HSE06 at r2SCAN's lattice predicts that an O_i-W_Hf pair in ordered Hf0.5Zr0.5O2 [Pc] (polar orthorhombic phase, Hf and Zr in alternate (001) planes, charge 0, at a 3-fold site of O, C1 symmetry, local vibrational mode: the highest of 2, mainly a stretch of W-O) (remark: its lab check passed, but had no case like this) has a harmonic frequency ω of 858 cm-1.
r2SCAN+rVV10 gives tetragonal (P42/nmc) HfO2 with K on 6.25% of the cation sites and compensating vacancies on 4.69% of the O sites (stress-free, one quasi-random Hf30K2O61 cell) (remark: this method missed its lab check; the tetragonal cell is distorted, and is tetragonal only on average; the cell is held, and may deform if free) a mean static k value at fixed strain of 34.7, a smallest principal component of the clamped static dielectric tensor of 22.2, an intermediate principal value of the clamped static dielectric tensor of 26.0 and a largest principal low-frequency dielectric constant, clamped (fixed strain) of 55.9.